DFT results

With HSE06 ΔSCF on r2SCAN+rVV10 geometries, we obtain for a surface O atom (bonded to 2 Si; 2.9 Å below the surface's top heavy atom; one of 8 alike) of α-cristobalite SiO2(101) with 4.9 Q³ silanols/nm² (remark: its lab check passed, but had no case like this) an O 1s BE (vs. E_vac, one-point calibration to experiment) of 537.95 eV.

With HSE06 ΔSCF on r2SCAN+rVV10 geometries, we obtain for an O atom (in C4H10AlO; bonded to C and Al; accepting an H bond from O) of the adsorbed product of the step O-H* + AlMe2(OiPr) → O-AlMe(OiPr)* + CH4 on surface-hydroxylated (0001) α-Al2O3 (areal density of bridging OH = 15.3 nm⁻²) (coverage 0.73 per nm²) (remark: its lab check passed, but had no case like this; the product may have lower forms) an O 1s BE (vs. E_vac of the adsorbate-free surface, one-point calibration to experiment) of 534.80 eV and an O 1s core-level shift with respect to the substrate line of 0.65 eV.

Calculations on an O atom (bonded to 2 H, and to Hf of the surface; donating an H bond to O) of intact adsorbed H2O on amorphous HfO2 bearing 6.7 OH groups per square nanometer (coverage 0.84 per nm²) with r2SCAN ΔSCF on r2SCAN+rVV10 geometries (remark: its lab check passed, but had no case like this; one small patch, and a learned potential made the glass) yield an O 1s BE (vs. E_vac of the adsorbate-free surface, one-point calibration to experiment) of 537.86 eV, an O 1s core-level shift with respect to the substrate line of 3.52 eV, an initial-state contribution to the O 1s core-level shift relative to the substrate peak of 1.62 eV and an O 1s core-level shift from the substrate line (final-state part only) of 1.90 eV.